First-principles data

With r²SCAN, we obtain for Ca3PtSn3 (space group C2/m) a density of states at the Fermi level of 0.29 per eV per atom.
Calculations on Pt8Zn2Al (space group C2/m) with r²SCAN yield an absorptive part of the interband relative permittivity at 3 eV of 13 and an absorptive part of the interband relative permittivity at 5 eV of 5.7.